DFT results

TiWZn4 (P4/mmm) by PBEsol+DMFT -> calculated bandgap 0.00 eV
SnPt3S8 (C2/m) by r2SCAN+D3(BJ)-ATM -> electron effective mass 0.45 m_e
KNbO2 (R3m) by PBEsol -> static ε_r 11.3
orthorhombic Ag2AlTi (Cmcm) by EAM (force field) (remark: doubtful: it relaxed to a cell whose proportions differ from the given one's by over 8%) -> isotropic shear modulus μ (Hill approximation) 27.37 GPa, VRH Young's modulus 75.39 GPa, ω_max(Γ) of the simulation cell 265.1 1/cm, excess enthalpy over a mechanical mixture of P63/mmc TiAg3 and P63/mmc TiAl3 -20.93 meV per atom, Hill-averaged Poisson ratio 0.377, polycrystalline longitudinal sound velocity 4.477 km/s